| compound | space group | system | theory | remark | result |
|---|---|---|---|---|---|
| 4H-SiC | P63mc | Co on Si's site, 4H polytype, hexagonal (h) Si site, charge -2, 3 unpaired electrons, no free-carrier scattering, 1e20 defects/cm³, averaged over directions | r2SCAN + T-matrix and Boltzmann transport | this method missed its lab check on dopants that give free carriers; the defect's scattering is probably a little low; leaves out scattering by the defect's spin or reorientation | phonon thermal conductivity at 300 K with defect-induced force-constant changes but no mass difference 298 W/m-K |
| cubic C | Fd-3m | Zn_{i} center, charge +2, no free-carrier scattering | PBEsol (partly with r2SCAN force constants) + T-matrix and Boltzmann transport | the same calculation in r2SCAN missed its lab check on dopants that give free carriers; may not be converged in the phonon mesh; rough, as it's largely extrapolated to long waves; from a small supercell, whose images affect the defect strongly | 300 K lattice thermal conductivity at a defect density of 1E21 cm-3 63.2 W/m-K |